Simulation summary

When Ac(HF2)3 in Pm-3 is calculated with HSE06 hybrid DFT, the calculated minimum vertical gap between the valence and conduction bands is 10.31 eV, the mass per unit volume is 5.35 g/cm^3 and the decomposition energy ΔE_d (compound minus competing phases) is -18 meV/atom.
When triclinic CaPoF6 in P1 is calculated with r2SCAN meta-GGA, the calculated minimum vertical gap between the valence and conduction bands is 5.51 eV and the calculated E_g (with SOC) is 4.27 eV.